Computed values

TaAgAl [I4mm] by DFT (r2SCAN) → E_f -0.05 eV/atom
Sr2Pd3In [R-3m] by rVV10 → E_f -0.66 eV/atom
hexagonal V4GaGeC2 [P-6m2, #187] by AM05 → E_f -0.59 eV/atom
monoclinic Rb2Li2Cd2Se3S [C2, #5] by mBEEF (remark: doubtful: it includes the strain energy of another functional's geometry) → E_f -1.18 eV/atom
chalcopyrite AgGaSe2 [I-42d] by SCAN → E_f -0.48 eV/atom [experiment: formation enthalpy -239.4 kJ/mol (298 K, EMF)]
tetragonal K2AgSbO4 [I-4, #82] by r²SCAN+D3(BJ) → E_f -1.38 eV/atom
triclinic Mo2O2BrCl7 [P1, #1] by r²SCAN+rVV10 → E_f -1.30 eV/atom
orthorhombic Ta2MoSi6 [C222, #21] by DFT (r2SCAN) → E_f -0.42 eV/atom
trigonal Pd9In2Sn [P-3m1, #164] by DFT (LDA) (remark: doubtful: it includes the strain energy of another functional's geometry) → E_f -0.46 eV/atom
cubic magnesium hexafluorostannate [Fm-3m, #225] by r²SCAN+rVV10+SOC → E_f -3.18 eV/atom
orthorhombic Sc3TaN4 [Cmmm, #65] by PET-OMAD-S (machine-learned potential) → E_f -1.98 eV/atom
hexagonal HfSiC2 [P6_3mc, #186] by PET-OMat-S (machine-learned potential) → E_f -0.07 eV/atom
orthorhombic Fe6Co2NiSi3 [Imm2, #44] by SOGGA11 → E_f -0.25 eV/atom
K2VCl3F [Immm] by DFT-PBEsol (remark: not the ground state) → E_f -1.90 eV/atom
orthorhombic VW3 [Immm, #71] by DFT (r2SCAN) → E_f -0.09 eV/atom
orthorhombic Cs2K2TiTe4 [C222, #21] by MS2 (remark: doubtful: it includes the strain energy of another functional's geometry) → E_f -0.98 eV/atom